Calculated properties

| formula | case | method | remark | chain tilt θ_t away from the perpendicular to the surface [degrees] |
|---|---|---|---|---|
| adsorbate-free Pt(111) surface | ordered monolayer of the phosphonic acid C12H27O3P (R-PO(OH)2 → RPO3* + H2, R = dodecyl), 3.75 molecules/nm², 1 per cell | rev-vdW-DF2 | this kind of calculation missed its lab check; such tilts were far too large | 48 |
| 4H-SiC(0001), with one OH on each top Si atom | ordered monolayer of the aminosilane C16H37NSi (O-H* + R-SiMe2(NMe2) → O-SiMe2R* + HNMe2, R = dodecyl), 3.05 molecules/nm², 1 per cell | rev-vdW-DF2 | this kind of calculation missed its lab check; on the hexagonally stacked one of this polytype's two terraces; such tilts were far too large; the reference surface relaxed to a lower form | 49 |
| bare wurtzite ZnO(10-10) | ordered monolayer of the carboxylic acid C13H26O2 (R-COOH → RCOO* + H*, R = dodecyl, H* on a surface anion), 2.98 molecules/nm², 1 per cell | rev-vdW-DF2 | this kind of calculation missed its lab check; such tilts were far too large | 56 |
| adsorbate-free Ag(111) surface | ordered monolayer of the sulfonic acid C6H6O3S (R-SO3H → RSO3* + ½ H2, R = phenyl), 3.47 molecules/nm², 1 per cell | rev-vdW-DF2 | this kind of calculation missed its lab check; such tilts were far too large | 2 |
| adsorbate-free Co(0001) surface | ordered monolayer of the phosphonic acid C11H26NO3P (R-PO(OH)2 → RPO3H* + ½ H2, R = 11-aminoundecyl), 4.76 molecules/nm², 1 per cell | rev-vdW-DF2 | this kind of calculation missed its lab check; such tilts were far too large | 21 |
| clean rutile TiO2(110) | ordered monolayer of the sulfonic acid C6H6O3S (R-SO3H → RSO3* + H*, R = phenyl, H* on a surface anion), 2.61 molecules/nm², 1 per cell | rev-vdW-DF2 | this kind of calculation missed its lab check; sensitive to the slab's thickness; such tilts were far too large | 52 |